DFT results

Formula	Space group	Method	Remark	Energy of mixing from CdHgZn2Se4 and CdHgMg2Se4 in the Pmm2 structure [meV/atom]
monoclinic ordered Cd$_{0.25}$Hg$_{0.25}$Mg$_{0.125}$Zn$_{0.375}$Se	Cm	DFT (PBEsol)	doubtful: it includes the strain energy of another functional's geometry	1.687
monoclinic ordered Cd$_{0.25}$Hg$_{0.25}$Mg$_{0.375}$Zn$_{0.125}$Se	Cm	DFT (r2SCAN)	doubtful: it includes the strain energy of another functional's geometry	1.568